First-principles data

Formula	System	Method	Remark	Result
alpha-quartz silicon(IV) oxide	Zr–O defect pair (Zr(Si)–O(i)), net spin 2 μB at charge +2 and 1 μB at charge +1	HISS	it has rearranged away from the named sites; such values missed their lab check	structural relaxation energy of the q = +1 state from the atomic positions of the q = +2 state 2.13 eV
zinc-blende cadmium monosulfide	interstitial Ag atom (Ag(i)), in the growth that favours it most, with chemical potentials relative to the elements of 0 eV for Ag	r²SCAN with HSE06 band edges + a hydrogenic model with r²SCAN's band mass	a lower state may be missing; not checked against measurements	ΔEf(q = 0) with the Fermi energy at the VBM 1.73 eV